{"compound": "single H trapped at an O vacancy in amorphous In–Zn–O with an In:Zn cation ratio of 5:1", "system": "net charge 0, H bridging three In atoms at 1.82, 2.24 and 2.26 Å, minimum H–O separation 2.27 Å", "method": "r2SCAN", "remark": "a learned potential made the glass", "H Bader charge [e]": -0.44}
{"compound": "excess hydrogen atom in a-WN", "system": "in one cell, at the highest saddle of the easiest endless path, with nearby atoms N 1.42, W 1.83, W 2.03 Å away", "method": "r2SCAN", "remark": "a learned potential made the glass", "net Bader charge of the hydrogen atom [e]": -0.02, "approximate partial molar volume of hydrogen (per atom) [Å³]": 0.4, "max. host atom displacement (N moves most) [Å]": 0.50}
{"compound": "V_OH defect (one H inside an O vacancy) in a-In-Ga-Zn-O with In:Ga:Zn = 1:4:1", "system": "charge 0, H coordinated by 2 Ga (1.65 Å, 1.88 Å), nearest-neighbour O of H at 2.63 Å", "method": "r2SCAN", "remark": "a learned potential made the glass", "H Bader charge [e]": -0.43}
{"compound": "oxygen vacancy containing a single hydrogen atom, low-density amorphous InGaZnO4, 5.53 g/cc", "system": "Zn–H–In bridge in charge state 0, Zn–H 1.80 Å, H–In 1.87 Å, min. H···O separation 2.79 Å", "method": "r2SCAN", "remark": "a learned potential made the glass", "H Bader charge [e]": -0.46}
{"compound": "interstitial H in amorphous In-Ga-Zn oxide (In:Ga:Zn = 2:1:2)", "system": "charge 0, with H bonded to Zn at 1.68 Å, Ga at 1.99 Å, and 2.15 Å from the nearest O", "method": "r2SCAN", "remark": "a learned potential made the glass", "H Bader charge [e]": -0.18}
{"compound": "HfC", "space_group": "Fm-3m", "system": "interstitial H, most stable site, H next to 1 C", "method": "r2SCAN", "H Bader charge [e]": -0.27, "Bader atomic volume of hydrogen [Å³]": 3.0}
{"compound": "interstitial H in amorphous In-Ga-Zn-O with an In:Ga:Zn atomic ratio of 1:1:2", "system": "Zn–H–In bridge in charge state 0, Zn–H 1.72 Å, H–In 1.85 Å, min. H···O separation 2.42 Å", "method": "r2SCAN", "remark": "a learned potential made the glass", "H Bader charge [e]": -0.36}
{"compound": "excess hydrogen atom in a-MoN", "system": "in one cell, at the highest saddle of the easiest endless path, with nearby atoms N 1.39, Mo 1.91, Mo 1.91 Å away", "method": "r2SCAN", "remark": "a learned potential made the glass", "net Bader charge of the hydrogen atom [e]": -0.06, "approximate partial molar volume of hydrogen (per atom) [Å³]": 1.2, "max. host atom displacement (Mo moves most) [Å]": 0.38}
{"compound": "Ni (nickel)", "space_group": "Fm-3m, #225", "system": "H interstitial migration, ferromagnetic, highest transition state on the 3D diffusion path, H with 3 Ni neighbors", "method": "RPBE", "H Bader charge [e]": -0.22, "Bader atomic volume of hydrogen [Å³]": 2.8, "magnetic moment on the H atom [Bohr magnetons]": 0.01, "Δμ_tot relative to the defect-free crystal [Bohr magnetons]": -0.8}
{"compound": "V_OH defect (one H inside an O vacancy) in a-In-Ga-Zn-O with In:Ga:Zn = 4:2:3", "system": "Zn–H–Ga bridge in charge state 0, Zn–H 1.58 Å, H–Ga 1.79 Å, min. H···O separation 2.39 Å", "method": "r2SCAN", "remark": "a learned potential made the glass", "H Bader charge [e]": -0.44}
{"compound": "ZnTe (zinc telluride)", "space_group": "F-43m, #216", "system": "H interstitial at the (111) intrinsic stacking fault, defect charge of +1", "method": "r2SCAN", "Q_Bader(H), lowest-energy fault site [e]": -0.24, "d_min(H–X) at the minimum-energy site in the fault, X = any neighbouring atom [Å]": 1.684, "hydrogen Bader net charge away from the fault (bulk-like site) [e]": -0.24, "shortest interatomic distance to H at a site far from the fault [Å]": 1.685}
{"compound": "excess hydrogen atom in a-TiN", "system": "in one cell, at the highest saddle of the easiest endless path, with nearby atoms N 1.40, Ti 1.78, Ti 2.26 Å away", "method": "r2SCAN", "remark": "a learned potential made the glass", "net Bader charge of the hydrogen atom [e]": -0.10, "approximate partial molar volume of hydrogen (per atom) [Å³]": 1.1, "max. host atom displacement (Ti moves most) [Å]": 0.20}
{"compound": "an O vacancy holding one H in amorphous In-Ga-Zn oxide (In:Ga:Zn = 1:2:1)", "system": "charge 0, with H bonded to Ga at 1.65 Å, Zn at 1.76 Å, and 2.59 Å from the nearest O", "method": "r2SCAN", "remark": "a learned potential made the glass", "H Bader charge [e]": -0.42}
{"compound": "single H trapped at an O vacancy in amorphous Ga–Zn–O with an Ga:Zn cation ratio of 2:1", "system": "Ga–H–Zn bridge in charge state 0, Ga–H 1.56 Å, H–Zn 1.83 Å, min. H···O separation 2.34 Å", "method": "r2SCAN", "remark": "a learned potential made the glass", "H Bader charge [e]": -0.37}
{"compound": "an O vacancy holding one H in amorphous Ga-Zn oxide (Ga:Zn = 5:1)", "system": "charge 0, with H bonded to Ga at 1.71 Å, Ga at 1.78 Å, and 2.44 Å from the nearest O", "method": "r2SCAN", "remark": "a learned potential made the glass", "H Bader charge [e]": -0.39}
{"compound": "V_OH defect (one H inside an O vacancy) in a-In-Ga-Zn-O with In:Ga:Zn = 1:1:4", "system": "Zn–H–In bridge in charge state 0, Zn–H 1.64 Å, H–In 2.13 Å, min. H···O separation 2.60 Å", "method": "r2SCAN", "remark": "a learned potential made the glass", "H Bader charge [e]": -0.40}
{"compound": "interstitial H in amorphous In-Zn oxide (In:Zn = 1:3)", "system": "charge 0, with H bonded to Zn at 1.68 Å, Zn at 2.00 Å, Zn at 2.24 Å, and 2.14 Å from the nearest O", "method": "r2SCAN", "remark": "a learned potential made the glass", "H Bader charge [e]": -0.16}
{"compound": "interstitial H in amorphous In-Ga-Zn-O with an In:Ga:Zn atomic ratio of 5:1:3", "system": "Zn–H–In bridge in charge state 0, Zn–H 1.79 Å, H–In 1.96 Å, min. H···O separation 2.33 Å", "method": "r2SCAN", "remark": "a learned potential made the glass", "H Bader charge [e]": -0.18}
{"compound": "interstitial H in amorphous In-Zn oxide (In:Zn = 1:2)", "system": "charge 0, with H bonded to Zn at 1.69 Å, Zn at 1.80 Å, and 2.32 Å from the nearest O", "method": "r2SCAN", "remark": "a learned potential made the glass", "H Bader charge [e]": -0.27}
{"compound": "an O vacancy holding one H in amorphous In-Ga-Zn oxide (In:Ga:Zn = 2:3:1)", "system": "charge 0, with H bonded to Zn at 1.69 Å, Ga at 1.76 Å, and 2.56 Å from the nearest O", "method": "r2SCAN", "remark": "a learned potential made the glass", "H Bader charge [e]": -0.48}
{"compound": "BP", "space_group": "F-43m", "system": "interstitial H at the coherent twin boundary on (111), a rotation twin, charge +1", "method": "r2SCAN", "Q_Bader(H), lowest-energy fault site [e]": -0.56, "d_min(H–X) at the minimum-energy site in the fault, X = any neighbouring atom [Å]": 1.301, "hydrogen Bader net charge away from the fault (bulk-like site) [e]": -0.57, "shortest interatomic distance to H at a site far from the fault [Å]": 1.292}
{"compound": "V_OH defect (one H inside an O vacancy) in a-In-Ga-Zn-O with In:Ga:Zn = 2:1:1", "system": "Ga–H–In bridge in charge state 0, Ga–H 1.70 Å, H–In 2.04 Å, min. H···O separation 2.54 Å", "method": "r2SCAN", "remark": "a learned potential made the glass", "H Bader charge [e]": -0.44}
{"compound": "interstitial H in amorphous In-Ga oxide (In:Ga = 1:5)", "system": "charge 0, with H bonded to Ga at 2.13 Å, Ga at 2.17 Å, and 1.93 Å from the nearest O", "method": "r2SCAN", "remark": "a learned potential made the glass", "H Bader charge [e]": -0.07}
{"compound": "AlN (aluminium nitride)", "space_group": "P63mc, #186", "system": "(10-10) cleavage with H occupying interstitial sites on the fracture plane, wurtzite-type, H sheet concentration 1.62 nm⁻², i.e. 1 per 4 (1×1) cells of the plane, no net charge, original interplanar gap of 1.79 Å at the cut, each half ending in Al and N, H at the surface following cleavage and relaxation", "method": "r2SCAN", "H Bader charge [e]": 0.38, "shortest H-N interatomic distance [Å]": 1.021, "z(H) − z(topmost host atom) [Å]": 0.84, "magnetic moment on the H atom [Bohr magnetons]": 0.00}
{"compound": "excess hydrogen atom in a-Ti60Ni40", "system": "in one cell, at the highest saddle of the easiest endless path, with nearby atoms Ni 1.62, Ti 1.91, Ti 1.95, Ti 2.05 Å away", "method": "r2SCAN", "remark": "a learned potential made the glass", "net Bader charge of the hydrogen atom [e]": -0.61, "approximate partial molar volume of hydrogen (per atom) [Å³]": 2.2, "change in the cell's magnetic moment on adding H [μB]": 0.65, "max. host atom displacement (Ni moves most) [Å]": 0.11}
{"compound": "single H trapped at an O vacancy in amorphous Ga–Zn–O with an Ga:Zn cation ratio of 1:1", "system": "charge 0, H coordinated by 2 Zn (1.69 Å, 1.69 Å), nearest-neighbour O of H at 2.68 Å", "method": "r2SCAN", "remark": "a learned potential made the glass", "H Bader charge [e]": -0.45}
{"compound": "OsAl", "space_group": "Pm-3m, #221", "system": "H at an interstitial site (H_i), H at its preferred site, with 2 Os and 2 Al in its coordination shell", "method": "r2SCAN", "H Bader charge [e]": -0.48, "Bader atomic volume of hydrogen [Å³]": 3.5}
{"compound": "Cu (copper)", "space_group": "Fm-3m, #225", "system": "(111) cleavage with H occupying interstitial sites on the fracture plane, H coverage 6.03 atoms nm⁻² or 1 per 3 primitive 1×1 cells, no net cell charge, cleavage through a 2.06 Å interlayer gap, H on the relaxed free surface after separation", "method": "r2SCAN", "H Bader charge [e]": -0.28, "shortest H-Cu interatomic distance [Å]": 1.724, "z(H) − z(topmost host atom) [Å]": 0.95}
{"compound": "CuAl2", "space_group": "I4/mcm", "system": "H migration by the interstitial mechanism, at the highest saddle for diffusion in three dimensions, H next to 4 Al and 1 Cu", "method": "r2SCAN", "H Bader charge [e]": -0.99, "Bader atomic volume of hydrogen [Å³]": 7.3}
{"compound": "ZrSi2 (zirconium disilicide)", "space_group": "Cmcm, #63", "system": "H interstitial migration, at the energy maximum along the (010) in-plane migration path, 2 Si and 1 Zr around H", "method": "r2SCAN", "H Bader charge [e]": -0.66, "Bader atomic volume of hydrogen [Å³]": 5.1}
{"compound": "interstitial H in amorphous In-Ga-Zn-O with an In:Ga:Zn atomic ratio of 3:1:1", "system": "charge 0, H coordinated by 2 Zn (1.70 Å, 2.04 Å), nearest-neighbour O of H at 2.28 Å", "method": "r2SCAN", "remark": "a learned potential made the glass", "H Bader charge [e]": -0.11}
{"compound": "W (wolfram)", "space_group": "Pm-3n, #223", "system": "H at an interstitial site (H_i), lowest-energy site, H coordinated by 4 W", "method": "r2SCAN", "H Bader charge [e]": -0.55, "Bader atomic volume of hydrogen [Å³]": 3.5}